Computed values

rock-salt titanium(IV) carbide / PET-OMAD-S (machine-learned potential) / shear modulus (VRH average): 157.2 GPa / E<sub>VRH</sub>: 396.6 GPa / elastic stiffness constant C<sub>11</sub>: 543.1 GPa / elastic stiffness constant C<sub>12</sub>: 143.8 GPa / elastic stiffness constant C<sub>44</sub>: 133.9 GPa / ν<sub>H</sub>: 0.261 [experiment: shear modulus = 192.9 GPa (isotropic average), Young's modulus = 470 GPa (fcc), C11 = 512 GPa (single crystal), C12 = 110 GPa (single crystal), C44 = 175 GPa (NaCl structure), Poisson's ratio = 0.191 (NaCl type, 293 K)]
tetragonal InGa<sub>3</sub>P<sub>2</sub>As<sub>2</sub> (P-4m2) / DFT (r2SCAN) / Θ<sub>D</sub> (elastic): 352.9 K
orthorhombic ordered Sn<sub>0.25</sub>Si<sub>0.75</sub> (Cmcm), lattice fixed to that of GeSi<sub>3</sub> / hybrid DFT (HSE06) / calculated smallest valence-to-conduction band gap at the same k-point: 0.750 eV
tetragonal Cd<sub>2</sub>SiTe<sub>4</sub> (I-42m) / DFT (r2SCAN) / D<sub>calc</sub>: 5.182 g/cc / mean nearest-neighbour distance: 2.616 angstrom / a-axis lattice constant: 6.571 angstrom / cell parameter along the c axis: 11.33 angstrom / mean distance between the Te site and its first-shell neighbors: 2.525 angstrom